Simulation summary

O-vacancy defect near the interface between Al₂SiO₅ and GaN(0001), interface 1: Ga-polar GaN (0001) vs. amorphous Al₂SiO₅, site 3.0 Å inside the Al₂SiO₅, bonded to 1 Al + 1 Si / TASK (remark: one site in one model; includes a wider rearrangement of the stack; not converged with the cell's size; a lower structure may be missing; the same calculation in HSE06 missed its lab check) / +2/0 CTL relative to the GaN VBM: 1.86 eV
near-interface Si dangling bond backed by three N, Si₃N₄ on GaN(11̄00), in the amorphous Si₃N₄, 5.0 Å away from interface 2 / r2SCAN (remark: one site in one model; one charge is only metastable; the same calculation in HSE06 missed its lab check) / +1/0 CTL relative to the GaN VBM: 2.88 eV / +1/-1 CTL relative to the GaN VBM: 2.93 eV / 0/-1 CTL relative to the GaN VBM: 2.98 eV
N-vacancy defect near the interface between SiO₂ and GaN(11̄00), 1.7 Å from the interface 1 plane, in GaN, coordinated to 4 Ga / TASK (remark: one site in one model; one charge is only metastable; the defect moves or rebonds away from this site; its rebonding leaves an atom further out short of a bond; the same calculation in HSE06 missed its lab check) / +2/+1 CTL relative to the GaN VBM: -0.16 eV
N-vacancy defect near the interface between HfO₂ and GaN(0001), 6.2 Å deep in GaN from interface 2, the N-polar (0001̄) face of GaN in contact with HfO₂, 4-fold Ga coordinated / r2SCAN (remark: one site in one model; the same calculation in HSE06 missed its lab check) / +3/+1 CTL relative to the GaN VBM: 0.03 eV
O_N near the Al₂O₃/GaN(0001) interface, 1.1 Å into the GaN from interface 2 (N-face (0001̄) GaN against Al₂O₃), site bonded to 1 Al + 3 Ga / HISS (remark: one site in one model; one charge is only metastable; the same calculation in HSE06 missed its lab check) / +1/-1 CTL relative to the GaN VBM: 4.51 eV
single aluminum vacancy near the interface of fully strained Al₀.₂₅Ga₀.₇₅N on (0001)-oriented GaN, 3.5 Å into the Al₀.₂₅Ga₀.₇₅N from interface 2, the N-face (0001̄) of GaN against Al₀.₂₅Ga₀.₇₅N, site bonded to 4 N / HSE06 (remark: one site in one model; a metastable level; a broken-symmetry spin state; this method missed its lab check) / +1/0 CTL relative to the GaN VBM: 0.66 eV / distance below the GaN CBM of the Fermi level at which charge states +1 and 0 have equal formation energy: 2.55 eV / +1/0 CTL relative to the Al₀.₂₅Ga₀.₇₅N VBM: 0.90 eV / distance below the Al₀.₂₅Ga₀.₇₅N CBM of the Fermi level at which charge states +1 and 0 have equal formation energy: 2.81 eV